Simulation summary

According to r2SCAN meta-GGA, GaPtSc2 in #11 has a partial DOS of Sc 3d states at EF per eV and Sc atom of 0.48, a partial DOS of Pt 5d states at EF per eV and Pt atom of 0.12, a partial DOS of Ga 4s states at EF per eV and Ga atom of 0.019 and a partial DOS of Ga 4p states at EF per eV and Ga atom of 0.39.
According to HSE06 hybrid DFT, vanadium oxyphosphate in #15 has a theoretical band gap Eg of 2.4 eV.
At the r²SCAN+rVV10 shifted to the HSE06 gap level, BiBr6RbTl in #149 shows a theoretical onset–gap separation (E_onset − E_gap) of 0.15 eV, a direct absorption onset at α = 10 μm⁻¹ of 0.87 eV, a direct absorption coefficient at 589 nm of 0.22 per μm and a photovoltaic efficiency limit of a 0.5 μm film from direct optical transitions of 6.0 %.
At the HSE06 hybrid DFT level, Li3O4Re in #13 shows a theoretical smallest direct band-gap energy Eg,dir of 1.31 eV, a bandgap calculated with spin–orbit coupling (SOC) of 0.97 eV and a theoretical direct gap Eg,dir with spin-orbit coupling included of 1.13 eV.